DFT results

Q: What does DFT-r2SCAN give for Zr2CoRh in P21/m?
A: The C44 is 68.0 GPa, the C55 is 45.9 GPa, the C66 is 61.5 GPa, the C15 is -4.4 GPa, the C25 is 0.7 GPa and the C35 is -8.6 GPa.

Task: estimate the DFT-r2SCAN result for HfTi2Mo in Immm.
Answer: C44 57.5 GPa, C55 58.7 GPa and C66 54.1 GPa

Q: What does DFT-r2SCAN give for YAlSn in Cmcm?
A: The C11 is 134 GPa, the C12 is 60.7 GPa, the C13 is 32.2 GPa, the C22 is 107 GPa, the C23 is 25.4 GPa and the C33 is 176 GPa.

Task: estimate the r2SCAN+rVV10 result for C10H8Cl3N3OS in P-1, triclinic.
Answer: C44 6.5 GPa, C55 12.6 GPa, C66 7.6 GPa, C14 -2.5 GPa, C15 3.2 GPa and C16 -5.6 GPa

Task: estimate the DFT-r2SCAN result for Ca4Cu4Si3 in Cmcm.
Answer: C44 23.9 GPa, C55 52.7 GPa and C66 23.8 GPa

Q: What does DFT-r2SCAN give for Sr3Ba in Pmmm, orthorhombic?
A: The C44 is 11.3 GPa, the C55 is 2.2 GPa and the C66 is 11.7 GPa.

Task: estimate the r2SCAN+U+rVV10 result for C4H12N2O10P2V2 in P21/c.
Answer: C44 38.5 GPa, C55 18.5 GPa, C66 21.9 GPa, C15 -12.5 GPa, C25 -1.4 GPa and C35 -14.0 GPa

Q: What does DFT-r2SCAN give for Mg2Ni2Ga3 in C2/m?
A: The C44 is 82.6 GPa, the C55 is 50.5 GPa, the C66 is 42.9 GPa, the C15 is -3.1 GPa, the C25 is -0.8 GPa and the C35 is 35.0 GPa.